Crystal, System, Functional, Remark, "E(+1/0) − Ev, m-HfO2 [eV]"
O vacancy with added H near the interface of monoclinic HfO2(001) on amorphous SiO2, 2.0 Å from interface 1 on the amorphous SiO2 side, HSE06 hybrid DFT, one site in one model; one charge is only metastable; includes a wider rearrangement of the stack; this method missed its lab check, 6.38